First-principles data

We ran PBE on cubic cesium hexachlororhenate in Fm-3m and found that its E_f is -1.40 eV atom⁻¹.
We ran PBE on cubic Cs2CeI6 in Fm-3m and found that its E_f is -1.40 eV atom⁻¹.
We ran PBE on filled skutterudite ThFe4P12 and found that its E_f is -0.69 eV atom⁻¹.
When HfVCo2 in Fm-3m is calculated with r2SCAN, the E_f is -0.22 eV atom⁻¹.
When tetragonal arsenic in I4_1/amd is calculated with PBE, the E_f is 0.23 eV atom⁻¹. In the lab, As (yellow) shows a formation enthalpy of 14.6 kJ/mol, or 0.151 eV/atom (relative to gray arsenic).
We ran r2SCAN+rVV10 on tetragonal lithium orthothiophosphate in I-42m and found that its E_f is -1.07 eV atom⁻¹.
When Sc3Zr2Sn3B in P63/mcm is calculated with PBE, the E_f is -0.58 eV atom⁻¹.
We ran PBE on LiYSn in Pnma and found that its E_f is -0.69 eV atom⁻¹.
When monoclinic LiAl(CN2)2 in C2/m is calculated with r2SCAN+rVV10, the E_f is -0.66 eV atom⁻¹.
We ran r2SCAN on rhombohedral silver orthovanadate in R3c and found that its E_f is -1.23 eV atom⁻¹.
When tetragonal TlBI4 in I4_1/amd is calculated with r2SCAN, the E_f is -0.27 eV atom⁻¹.
We ran r2SCAN on monoclinic K4Cu4AlF15 in P2_1/m and found that its E_f is -2.62 eV atom⁻¹.
When PdAs in Fm-3m is calculated with r2SCAN, the E_f is -0.11 eV atom⁻¹.
We ran r2SCAN+rVV10 on MnBr3 in R-3c and found that its E_f is -0.86 eV atom⁻¹.
When KCr3SeS4 in C2/m is calculated with r2SCAN, the E_f is -1.11 eV atom⁻¹.
We ran r2SCAN on α-triphosphorus pentanitride in C2/c and found that its E_f is -0.42 eV atom⁻¹. Experimentally, P3N5 (phase not stated) has a formation enthalpy of -70.4 kcal/mol (from red P).